Computed values

CsMnVS$_4$ (#82) / r²SCAN / mean atomic volume: 28.6 A^3/atom
RbPd2As2 (I4/mmm) / r²SCAN / magnetic moment per atom: 0.00 μ_B/atom
Ti$_2$WRu$_4$Si (#123) / r²SCAN / formation enthalpy: -0.58 eV/atom
KC$_4$N$_3$ (#187) / HSE / calculated bandgap energy: 2.67 eV
CuFeBr$_4$ (#112) / r2SCAN+U / density ρ: 4.13 g cm⁻³ / decomposition energy (negative if stable): 53 meV per atom
Mg$_{12}$Ni$_2$Sn$_3$ (#139) / r²SCAN / formation enthalpy: -0.12 eV/atom
Y$_3$RuI$_3$ (#11) / r²SCAN / formation enthalpy: -1.15 eV/atom
CuZn(OH)$_4$ (#4) / r2SCAN+rVV10 / formation enthalpy: -1.10 eV/atom
Cs2RbAu3As2 (R-3m) / r2SCAN+rVV10 / mean atomic volume: 31.8 A^3/atom
Ba$_2$SrPb$_2$O$_7$ (#9) / r²SCAN / calculated direct band gap: 1.01 eV
Sr$_3$FeRu$_2$O$_9$ (#123) / r²SCAN / formation enthalpy: -2.14 eV/atom
VO$_2$ (#60) / GGA-PBEsol / density ρ: 4.83 g cm⁻³ / total DOS at the Fermi energy: 0.44 per eV per atom [measured: VO2 (P21/c): density = 4.65 g/cm³]